According to r2SCAN-D4/SMD//B3LYP-D4, aqueous acid attack by H$_{3}$O⁺ on cluster-modeled Ta$_{2}$O$_{5}$ (TaO(OH)$_{2}$-OTaO(OH)$_{2}$) with hydrolytic Ta-O bond rupture (6 further explicit waters, etchant at 1 mol/L, hydrolysis) (remark: this method missed its lab check; the change with temperature is unreliable; the metal has fewer neighbors than in many solids, so may react far more easily than its film; the metal may hold too few waters; ωB97M-V's barriers on metals are below measured ones; forms with a further bridge, which can be much lower, were left out) has a log10 of the reaction rate per bond in 1/s from the Eyring equation at 80 °C with 1 M etchant of -1.0 and a log10 of the reaction rate per bond in 1/s from the Eyring equation at 160 °C with 1 M etchant of 1.4.

At the LC-ωPBE-D3(BJ)/SMD//B3LYP-D4 level, the aqueous cleavage of the Si-O bond of Si(OSiH3)2F-OSiH3 (a cluster model of SiO2) by water (helped by H2PO4⁻) (3 further explicit waters, etchant at 1 mol/L, associative path) (remark: this method missed its lab check; the change with temperature is unreliable) shows a log10 of the reaction rate per bond in 1/s from the Eyring equation at 80 °C with 1 M etchant of 3.2 and a log10 of the reaction rate per bond in 1/s from the Eyring equation at 160 °C with 1 M etchant of 3.1.

According to PBE0-D3(BJ)/SMD//B3LYP-D4, the aqueous cleavage of the Ge-Ge bond of Ge(GeH3)(OH)2-GeH3 (a cluster model of germanium) by HF2⁻ with NH4⁺ (3 further explicit waters, etchant at 1 mol/L, its parts already together, direct path with no adduct) (remark: this method missed its lab check; the change with temperature is unreliable; ωB97M-V's barriers for Ge and SiGe are far above those from measured etch rates) has a log10 of the Eyring rate constant per bond (s⁻¹) at 80 °C and 1 M preassociated etchant of -7.4.

According to LC-ωPBE-D3(BJ)/SMD//B3LYP-D4, Si-N bond breaking by HF(aq) plus H$_{3}$O⁺(aq) in SiCN modeled as a Si(NH$_{2}$)$_{3}$-N(CH$_{3}$)SiH$_{3}$ cluster (3 further explicit waters, etchant at 1 mol/L, its parts already together, associative path) (remark: this method missed its lab check; the change with temperature is unreliable; probably overstates the barrier, as another protonated group would leave first; a lower path may exist; ωB97M-V's Si-N barriers are far below those from measured etch rates) has a log10 of the Eyring rate constant per bond (s⁻¹) at 80 °C and 1 M preassociated etchant of 6.2.

According to ωB97M-V/C-PCM//B3LYP-D4, the aqueous cleavage of the Si-H bond of Si(SiH3)3-H (a cluster model of silicon) by water (helped by F⁻) (3 further explicit waters, etchant at 1 mol/L, associative path) (remark: this method missed its lab check; the change with temperature is unreliable) has a log10 of the reaction rate per bond in 1/s from the Eyring equation at 80 °C with 1 M etchant of -7.3.

According to LC-ωPBE-D3(BJ)/SMD//B3LYP-D4, the aqueous cleavage of the Si-Si bond of Si(OSiH3)(SiH3)2-SiH3 (a cluster model of silicon under its native oxide) by OH⁻ (3 further explicit waters, etchant at 1 mol/L, associative path) (remark: this method missed its lab check; the change with temperature is unreliable; rough, as its top isn't a saddle) has a log10 of the reaction rate per bond in 1/s from the Eyring equation at 80 °C with 1 M etchant of 3.5.

According to ωB97M-V/C-PCM//B3LYP-D4, the aqueous cleavage of the Si-N bond of SiF3-N(SiH3)2 (a cluster model of silicon nitride) by HF with HCl (3 further explicit waters, etchant at 1 mol/L, its parts already together, associative path) (remark: this method missed its lab check; the change with temperature is unreliable; ωB97M-V's Si-N barriers are far below those from measured etch rates) has a log10 of the Eyring rate constant per bond (s⁻¹) at 80 °C and 1 M preassociated etchant of 3.3.

According to r2SCAN-D4/SMD//B3LYP-D4, Si–Ge bond cleavage in SiH$_{2}$(GeH$_{3}$)-GeH$_{3}$ (SiGe cluster model) by two HF molecules in aqueous solution (3 further explicit waters, etchant at 1 mol/L, its parts already together, direct path with no adduct) (remark: this method missed its lab check; the change with temperature is unreliable; ωB97M-V's barriers for Ge and SiGe are far above those from measured etch rates) has a log10 of the Eyring rate constant per bond (s⁻¹) at 80 °C and 1 M preassociated etchant of -4.3.